Computed values

GGA-PBEsol predicts that the Pd-Co compound PdCo2 (I4/mcm) (remark: doubtful) has a magnetic moment of 1.34 μB per atom. PBE+D3(BJ) gives WVS2Se2 (P3m1) (+2% biaxial strain in the (0001) plane) a magnetic moment of 0.13 μB per atom. DFT-LDA gives the Ru-Co compound Ru3Co (Imm2) (+3% uniaxial strain along [010], other dimensions held) a magnetic moment of 0.00 μB per atom. r²SCAN predicts that Ca4Fe6ReO16 (calcium iron rhenium oxide) (Fmm2) has a magnetic moment of 0.04 μB per atom. DFT-LDA gives MoFe2B4 (Immm) (-0.5% uniaxial strain along [010]) a magnetic moment of 0.18 μB per atom. GGA-PBE predicts that Gd3AlC (Pm-3m) has a magnetic moment of 4.25 μB per atom. GGA-PBEsol predicts that V3Co3SnGeSi2 (Pm) (on the lattice of Mo3Co3SnGeSi2) (remark: doubtful) has a magnetic moment of 0.02 μB per atom. GGA-PBE predicts that the Ni-Co-Al compound NiCo2Al3 (P-3m1) has a magnetic moment of 0.20 μB per atom. WC predicts that Bi2RuAlO6 (bismuth ruthenium aluminum oxide) (C2/m) has a magnetic moment of 0.08 μB per atom. GGA-PBE gives WVO4 (tungsten vanadium oxide) (Cmmm) a magnetic moment of 0.35 μB per atom. DFT-LDA predicts that RbTiSSe (Pmm2) (on the lattice of KTiSSe) has a magnetic moment of 0.19 μB per atom. GGA-PBE gives CrGeTe2 (Pnnm) a magnetic moment of 1.00 μB per atom.